We ran r²SCAN+rVV10 on Hg2Sb3Br (space group C2/c, monoclinic) and found that its distance to the next valence band is 0.10 eV.
When Cs2NpNb3O12 (space group R-3m, rhombohedral) is calculated with DFT-r2SCAN, the distance to the next valence band is 0.01 eV.
When C7H8N2O3S (space group P-1, triclinic) is calculated with r²SCAN+rVV10, the distance to the next valence band is 0.05 eV.
When Ca3BeON2 (space group P4/mmm, tetragonal) is calculated with DFT-r2SCAN, the distance to the next valence band is 0.00 eV.
When In7Te10 (space group R32, rhombohedral) is calculated with r²SCAN+rVV10, the distance to the next valence band is 0.10 eV.
We ran DFT-r2SCAN on KInP2O7 (potassium indium pyrophosphate) (space group P21/c, monoclinic) and found that its distance to the next valence band is 0.00 eV.
We ran DFT-r2SCAN on Li2B6O9F2 (space group Cc, monoclinic) and found that its distance to the next valence band is 0.00 eV.
We ran DFT-r2SCAN on CuSbS2 (copper antimony disulphide) (space group Cc, monoclinic) and found that its distance to the next valence band is 0.17 eV.